First-principles data

Task: estimate the DFT (PBEsol) result for ordered AlP₀.₂₅As₀.₇₅ (space group Cm, No. 8) (-1.5% biaxial strain parallel to (001)).
Answer: directionally averaged hole effective mass (harmonic mean) 0.343 m_0, strain-induced change in total energy 4.327 meV per atom and half-trace of the in-plane stress tensor (compression negative) -2.067 GPa

Task: estimate the r2SCAN meta-GGA result for InAl3AsSb3 (space group Cm).
Answer: directionally averaged hole effective mass (harmonic mean) 0.174 m_0

Q: What does GLLB-SC give for Pb2ScTaO6 (space group P4/mmm) (at 8 GPa) (remark: doubtful)?
A: The directionally averaged hole effective mass (harmonic mean) is 0.610 m_0.

Experimentally, unstrained CrSi2 (C40, P6222) has a hole mass of 3.2 m_e (density-of-states).
Q: What does DFT-LDA give for CrSi₂ (space group P6₄22, No. 181) (+1.2% uniaxial strain parallel to [0001])?
A: The directionally averaged hole effective mass (harmonic mean) is 1.029 m_0, the strain-induced change in total energy is 1.950 meV per atom and the uniaxial normal stress (compression negative) is 4.577 GPa.

Task: estimate the optB86b-vdW result for zinc-blende SiGe (space group F-43m) (+2% uniaxial strain along [111]).
Answer: directionally averaged hole effective mass (harmonic mean) 0.137 m_0, strain-induced change in total energy 4.148 meV per atom and uniaxial normal stress (compression negative) 3.127 GPa

Task: estimate the PBE+U result for AgInW₂O₈ (space group P2, No. 3) (remark: doubtful).
Answer: directionally averaged hole effective mass (harmonic mean) 2.460 m_0

Task: estimate the r2SCAN meta-GGA result for Ba₂TiSnO₆ (space group P4/mmm, No. 123) (uniaxial strain ∥ [110]: +4.5%, transverse dimensions constant) (remark: doubtful).
Answer: directionally averaged hole effective mass (harmonic mean) 1.288 m_0

Q: What does RPBE give for MgCdSnGeO₆ (space group R3, No. 146) (-2% uniaxial strain parallel to [1-100])?
A: The directionally averaged hole effective mass (harmonic mean) is 1.931 m_0.

Task: estimate the DFT (PBEsol) result for ordered Ge₁.₅Si₁.₅N₄ (space group C2, No. 5) (-2% biaxial strain parallel to (010)) (remark: doubtful).
Answer: directionally averaged hole effective mass (harmonic mean) 1.329 m_0

Q: What does DFT (PBEsol) give for Cd₄Zn₂SSe₅ (space group P3m1, No. 156) (-1% biaxial strain parallel to (0001))?
A: The directionally averaged hole effective mass (harmonic mean) is 0.225 m_0, the strain-induced change in total energy is 1.719 meV per atom and the half-trace of the in-plane stress tensor (compression negative) is -0.944 GPa.

Q: What does mBJ give for ScGaAl2N4 (space group Pm) (+0.8% biaxial strain in the (001) plane) (remark: doubtful)?
A: The directionally averaged hole effective mass (harmonic mean) is 3.849 m_0.

Task: estimate the mBJ result for PbZnSeTe (space group P3m1, No. 156).
Answer: directionally averaged hole effective mass (harmonic mean) 0.450 m_0

Task: estimate the DFT-LDA result for Sc₂InN₃ (space group Immm, No. 71) (-3% uniaxial strain parallel to [010]).
Answer: directionally averaged hole effective mass (harmonic mean) 0.490 m_0

Q: What does DFT (PBEsol) give for Ba₂ZrTiO₆ (space group I4mm, No. 107) (keeping the Pb₂ZrTiO₆ lattice) (remark: doubtful)?
A: The directionally averaged hole effective mass (harmonic mean) is 1.208 m_0.

Task: estimate the r2SCAN meta-GGA result for ZrS₂ (space group Pca2₁, No. 29).
Answer: directionally averaged hole effective mass (harmonic mean) 0.439 m_0

Task: estimate the r2SCAN meta-GGA result for ordered Sc₀.₅Al₀.₅N (space group Cm, No. 8) (-1.5% uniaxial strain parallel to [001]).
Answer: directionally averaged hole effective mass (harmonic mean) 0.959 m_0, strain-induced change in total energy 0.536 meV per atom and uniaxial normal stress (compression negative) -0.771 GPa

Q: What does r2SCAN meta-GGA give for GeSe₂ (space group Fdd2, No. 43) (remark: doubtful)?
A: The directionally averaged hole effective mass (harmonic mean) is 1.789 m_0.

Task: estimate the DFT (PBEsol) result for Mg5Se2Te3 (space group Cm) (remark: doubtful).
Answer: directionally averaged hole effective mass (harmonic mean) 0.469 m_0

Q: What does PW91 give for InAl3O6 (space group Cm) (+0.5% biaxial strain in the (001) plane)?
A: The directionally averaged hole effective mass (harmonic mean) is 3.247 m_0.

Task: estimate the mBJ result for Ag2PbGeSe4 (space group Ama2).
Answer: directionally averaged hole effective mass (harmonic mean) 0.842 m_0

Q: What does DFT-LDA give for Y₂InGaO₆ (space group P-6m2, No. 187) (+1.2% [11-20]/[0001] shear strain)?
A: The directionally averaged hole effective mass (harmonic mean) is 1.183 m_0.

Q: What does DFT (PBE) give for ordered AlAs₀.₅Sb₀.₅ (space group Pmn2₁, No. 31) (-3% uniaxial strain parallel to [010])?
A: The directionally averaged hole effective mass (harmonic mean) is 0.315 m_0.

Q: What does vdW-DF-cx give for Cs₂PbGeI₆ (space group Fm-3m, No. 225) ((001) in-plane biaxial strain of +3%, no out-of-plane cell relaxation)?
A: The directionally averaged hole effective mass (harmonic mean) is 0.091 m_0.

Task: estimate the r2SCAN meta-GGA result for Al₃PAs₂ (space group Imm2, No. 44) (-0.5% uniaxial strain parallel to [010]).
Answer: directionally averaged hole effective mass (harmonic mean) 0.302 m_0

Q: What does MS2 give for Cd₇S₆Se (space group R3m, No. 160)?
A: The directionally averaged hole effective mass (harmonic mean) is 0.440 m_0.

Q: What does SCAN give for an isolated sheet of ordered Zn₀.₅Hg₀.₅Br₂?
A: The directionally averaged hole effective mass (harmonic mean) is 0.775 m_0.

Q: What does GLLB-SC give for In₂GaAlN₄ (space group Pm, No. 6)?
A: The directionally averaged hole effective mass (harmonic mean) is 0.433 m_0.

Task: estimate the DFT (PBEsol) result for SrCaTi₂O₆ (space group P4mm, No. 99) (remark: doubtful).
Answer: directionally averaged hole effective mass (harmonic mean) 1.373 m_0

Q: What does DFT (PBEsol) give for B₂NP (space group Ima2, No. 46) (remark: doubtful: the gap is so narrow that the bands may be inverted)?
A: The directionally averaged hole effective mass (harmonic mean) is 0.302 m_0.

Task: estimate the r2SCAN meta-GGA result for Ca₂ZnO₃ (space group P-6m2, No. 187).
Answer: directionally averaged hole effective mass (harmonic mean) 1.931 m_0

Q: What does r2SCAN meta-GGA give for a sheet of SnCdSe2 (+3% uniaxial strain along a shortest lattice vector, other dimensions held)?
A: The directionally averaged hole effective mass (harmonic mean) is 0.682 m_0, the strain-induced change in total energy is 3.923 meV per atom and the uniaxial stress (tension positive) is 0.787 N/m.

Task: estimate the DFT-LDA result for KLaTi2O6 (space group P4/mmm) (-2% biaxial strain in the (001) plane) (remark: doubtful).
Answer: directionally averaged hole effective mass (harmonic mean) 1.172 m_0